DFT results

C4NbTa5 (#12) was studied in DFT-r2SCAN, where its shear elastic modulus equals 151 GPa and its Young's modulus (Y) equals 382 GPa.